transition state for gas-phase ligand exchange between NbH3Cl2 and SiH4 to give NbH4Cl and SiH3Cl, on the S = 0 spin surface by ωB97X-D3(BJ) => magnitude of ν_imag 286 1/cm, length of the additional Nb-Si bond between the two reactants 2.65 Å, Nb-Si MBO (additional reactant–reactant bond) 0.44, length of the additional Nb-H bond between the two reactants 2.08 Å, Nb-H MBO (additional reactant–reactant bond) 0.21, Hirshfeld fragment charge (first reactant) -0.10 e
oxidative addition (OA) saddle point of the gas-phase reaction RhCl3 + PH3 → RhH(PH2)Cl3, on the S = 0 spin surface by ωB97X-D3(BJ) (remark: spin-contaminated) => magnitude of ν_imag 270 1/cm, Hirshfeld fragment charge (first reactant) -0.23 e, first-reactant net spin population, absolute value 0.08
transition state for the gas-phase protolysis reaction MoI4 + HCOOH → Mo(HCOO)I3 + HI, via the spin-triplet route by ωB97X-D3(BJ) => magnitude of ν_imag 212 1/cm, Hirshfeld fragment charge (first reactant) 0.13 e, net spin population on the first reactant fragment 1.93
transition state of the second step of aqueous silicon–nitrogen bond cleavage by HF2⁻ in the silicon nitride model compound Si(NHSiH3)2(NH2)–NHSiH3, 3 further explicit waters, etchant at 1 mol/L, associative path; at this point: 2 H transfers by B3LYP-D4/C-PCM => magnitude of the imaginary frequency ν‡ 886 1/cm
transition state of the gas-phase abstraction Ir(EtCp)(CO)2 + OH → Ir(cyclo[C(CHCH3)CHCHCHCH])(CO)2 + H2O, via the spin-doublet route by ωB97X-D3(BJ) => magnitude of ν_imag 727 1/cm, Hirshfeld fragment charge (first reactant) 0.14 e, net spin population on the first reactant fragment 0.33
transition state of the gas-phase reaction MoO2(acac)2 + SiH(NH2)3 → MoH(O)2(acac) + Si(NH2)3(OC(CH3)(CHC(O)(CH3))), singlet path; second reactant: a molecular model of a hydride on nitride; surface modeled: silicon nitride; acac: acetylacetonate by ωB97X-V => magnitude of ν_imag 148 1/cm, length of the additional Mo-Si bond between the two reactants 3.12 Å, Mo-Si MBO (additional reactant–reactant bond) 0.21, Hirshfeld fragment charge (first reactant) -0.08 e
transition state for the gas-phase abstraction reaction Si(OCH3)4 + NH2 → Si(OCH2)(OCH3)3 + NH3, via the spin-doublet route by ωB97X-D3(BJ) => magnitude of ν_imag 1804 1/cm, Hirshfeld fragment charge (first reactant) 0.09 e, net spin population on the first reactant fragment 0.46
transition state of the gas-phase abstraction Ni(dmap)2 + CH3 → Ni(CH3N(CH3)CH2CH(CH2)O)(dmap) + CH4, doublet path; dmap: 1-dimethylamino-2-propoxide by ωB97X-D3(BJ) => magnitude of ν_imag 1790 1/cm, Hirshfeld fragment charge (first reactant) 0.04 e, net spin population on the first reactant fragment 0.51
transition state of the gas-phase protolysis Rh(acac)(cod) + (CH3)2NNH2 → Rh(CH3N(CH3)NH)(cod) + Hacac, singlet path; Hacac: acetylacetone (enol), acac: acetylacetonate, cod: 1,5-cyclooctadiene by ωB97X-D3(BJ) => magnitude of ν_imag 110 1/cm, Hirshfeld fragment charge (first reactant) 0.13 e
the transition state of the gas-phase silylation MoO2(acac)2 + SiHCl3 → MoO2(SiCl3)(acac) + Hacac, singlet path; Hacac: acetylacetone (enol), acac: acetylacetonate by ωB97X-D3(BJ) => magnitude of ν_imag 1461 1/cm, length of the additional Mo-H bond between the two reactants 2.16 Å, Mo-H MBO (additional reactant–reactant bond) 0.19, Hirshfeld fragment charge (first reactant) 0.11 e
transition state of the gas-phase abstraction Pt(CH3)2(cod) + NH2 → Pt(CH2)(CH3)(cod) + NH3, doublet path; cod: 1,5-cyclooctadiene by ωB97X-D3(BJ) => magnitude of ν_imag 1610 1/cm, Hirshfeld fragment charge (first reactant) 0.09 e, net spin population on the first reactant fragment 0.45
transition state of the gas-phase reaction Ru(C2H5)Cp(CO)2 + HOSiH2OSiH2OH → Ru(OSiH2OSiH2OH)Cp(CO)2 + C2H6, singlet path, step 1 of 2; path: proton relay through the neighboring OH; second reactant: a molecular model of a pair of neighbouring silanols; surface modeled: silica by ωB97X-D3(BJ) => magnitude of ν_imag 972 1/cm, length of the additional Ru-H bond between the two reactants 1.96 Å, Ru-H MBO (additional reactant–reactant bond) 0.17, Hirshfeld fragment charge (first reactant) 0.53 e
first transition state in the aqueous oxidation of the Ge-H bond of Ge(SiH3)2F-H (a cluster model of SiGe) by H2O2, 3 further explicit waters, etchant at 1 mol/L, multistep oxidation; at this point: Ge-O forms and 2 H transfers by B3LYP-D4/C-PCM => magnitude of the imaginary frequency ν‡ 440 1/cm
protolysis transition state (HfCl4 + (CH3)2NNH2 → Hf(CH3N(CH3)NH)Cl3 + HCl, gas phase), on the S = 0 spin surface by ωB97X-D3(BJ) => magnitude of ν_imag 75 1/cm, Hirshfeld fragment charge (first reactant) -0.16 e
transition state of the gas-phase reaction Ti(N(CH3)2)4 + SiH3NHSiH3 → Ti(N(SiH3)2)(N(CH3)2)3 + HN(CH3)2, singlet path, step 2 of 2; second reactant: a molecular model of an imide bridge; surface modeled: silicon nitride by ωB97X-D3(BJ) => magnitude of ν_imag 76 1/cm, Hirshfeld fragment charge (first reactant) 0.47 e
transition state of the gas-phase ligand exchange Mo(CH2CHCH2)Cp(CO)2 + BCl3 → MoCpCl(CO)2 + BCl2CH2CHCH2, step 2 of 2 along the singlet reaction coordinate by ωB97X-D3(BJ) => magnitude of ν_imag 43 1/cm, Hirshfeld fragment charge (first reactant) 0.28 e
transition state of the gas-phase ligand exchange Co(acac)2 + AlH(CH3)2 → CoH(acac) + Al(acac)(CH3)2, quartet path, step 1 of 2; acac: acetylacetonate by ωB97X-D3(BJ) => magnitude of ν_imag 61 1/cm, Hirshfeld fragment charge (first reactant) 0.26 e, net spin population on the first reactant fragment 2.98
transition state of the gas-phase abstraction Ti(CH3CH(CH3)O)4 + OH → Ti(CH3CH(CH2)O)(CH3CH(CH3)O)3 + H2O, via the spin-doublet route by ωB97X-D3(BJ) => magnitude of ν_imag 1083 1/cm, Hirshfeld fragment charge (first reactant) 0.14 e, net spin population on the first reactant fragment 0.40
the transition state in the aqueous cleavage of the Sn-O bond of Sn(OH)3-OSn(OH)2CH3 (a cluster model of a tin-oxo resist) by acid hydrolysis with H3O⁺, 3 further explicit waters, etchant at 1 mol/L, hydrolysis; at this point: Sn-O breaks by B3LYP-D4/C-PCM => magnitude of the imaginary frequency ν‡ 51 1/cm